First-principles data

At the r2SCAN level, CrO(PO4) in No. 85 shows a density of 3.25 g/cm³, an energy above competing phases of 31 meV/atom and a cohesive energy of 5.08 eV/atom. At the r2SCAN+rVV10 level, BiIn2S4 in No. 74 shows a density of 5.25 g/cm³, an energy above competing phases of 119 meV/atom, a cohesive energy of 3.40 eV/atom and a states at Fermi level of 0.25 per eV per atom.